formula  symmetry  system  method  remark  result
MnNiZn6  P4/mmm  neutral Mn vacancy, 32-atom cell  r2SCAN+rVV10  -  DOS within ~0.4 eV of EF 0.326 states/eV per atom; electron spin polarization in an energy window around EF -11.51 %; net μ_spin per cell 9.947 Bohr magnetons; maximum atom-resolved spin moment 3.657 Bohr magnetons
TiNi3Ge2  P63/mmc  Mn substituting for Ti, 1 in 6  HSE06  -  DOS within ~0.4 eV of EF 0.296 states/eV per atom; electron spin polarization in an energy window around EF 9.35 %; net μ_spin per cell 16.84 Bohr magnetons; maximum atom-resolved spin moment 4.253 Bohr magnetons
ZnGaSnSb3  Imm2  neutral Sn-on-Ga antisite, 30-atom cell  MS-B86bl  doubtful  DOS within ~0.4 eV of EF 0.157 states/eV per atom
YTaN2  Pnma  Bi substituting for Y, 1 in 8  PBEsol  -  DOS within ~0.4 eV of EF 0.261 states/eV per atom
Ta2IrAl3  #194  neutral Ir_Ta defect, 36-atom cell  r2SCAN+SOC  -  DOS within ~0.4 eV of EF 0.460 states/eV per atom
Ta2WGe6  #21  Ga_Ge defect (next to 5 Ge, 2 Ta and 3 W), 1 in 24  HSE06  -  DOS within ~0.4 eV of EF 0.241 states/eV per atom
SrRhCoSn2  #129  -  HSE06  -  DOS within ~0.4 eV of EF 0.487 states/eV per atom
Sc4BiTeSe2  #119  -  PBEsol  -  DOS within ~0.4 eV of EF 0.570 states/eV per atom; energy relative to the composition-weighted average of Sc4BiTe3 and Sc4BiSe3 in their I4/mmm forms 9.523 meV/atom
TaNbC2  #164  Cl_C defect (next to 4 Nb and 1 Ta), 1 in 16  r2SCAN  -  DOS within ~0.4 eV of EF 0.363 states/eV per atom
NbTi3O8  #12  neutral O_i defect, 36-atom cell  r2SCAN  -  DOS within ~0.4 eV of EF 0.316 states/eV per atom
Co2Al5  #194  Ag_Co defect (12-fold site), 1 in 8  PBEsol  -  DOS within ~0.4 eV of EF 0.302 states/eV per atom
ZrRh2Cu  #123  -  PBEsol  -  DOS within ~0.4 eV of EF 0.816 states/eV per atom
Zr3InN  Cmcm  P substituting for N, 1 in 6  r2SCAN  -  DOS within ~0.4 eV of EF 0.531 states/eV per atom
HfZrGe2  Pmc21  -  r2SCAN+SOC  -  DOS within ~0.4 eV of EF 0.275 states/eV per atom
Sr2Ti2O5  P4/mmm  neutral Sr vacancy (8-fold site), 36-atom cell  r2SCAN  -  DOS within ~0.4 eV of EF 0.355 states/eV per atom
ScNi2P2  #164  neutral Ni_P defect, 30-atom cell  r2SCAN+rVV10  -  DOS within ~0.4 eV of EF 0.670 states/eV per atom
CaAuAl4Ge2  #166  Pb_Al defect (next to 1 Au and 3 Ge), 1 in 16  r2SCAN+SOC  -  DOS within ~0.4 eV of EF 0.169 states/eV per atom
Y6CuBi2  #157  -  PBEsol  doubtful: two programs disagree under PBEsol  DOS within ~0.4 eV of EF 1.209 states/eV per atom
PuTe2  #129  neutral V_Te defect (8-fold site), 24-atom cell  PBEsol  -  DOS within ~0.4 eV of EF 2.331 states/eV per atom; electron spin polarization in an energy window around EF 90.71 %; maximum atom-resolved spin moment 4.970 Bohr magnetons
Sc3Ag4Ge2  #157  neutral V_Ge defect, 27-atom cell  r2SCAN  -  DOS within ~0.4 eV of EF 0.500 states/eV per atom
Sr2CoOsO6  I4/m  neutral Co-on-Os antisite, 40-atom cell  r2SCAN  -  DOS within ~0.4 eV of EF 0.459 states/eV per atom; electron spin polarization in an energy window around EF -1.79 %; net μ_spin per cell 20.99 Bohr magnetons; maximum atom-resolved spin moment 2.886 Bohr magnetons
Sc3Hf3MnBi2  P-62m  neutral Hf vacancy, 27-atom cell  HISS  -  DOS within ~0.4 eV of EF 0.407 states/eV per atom; electron spin polarization in an energy window around EF 34.93 %; net μ_spin per cell 4.078 Bohr magnetons; maximum atom-resolved spin moment 3.700 Bohr magnetons
6R-TaS2  -  C_S defect (site 3 of 4), 1 in 16  r2SCAN+D3(BJ)  -  DOS within ~0.4 eV of EF 0.400 states/eV per atom
Sr2Ir2GaSi  P4mm  -  HSE06  -  DOS within ~0.4 eV of EF 0.410 states/eV per atom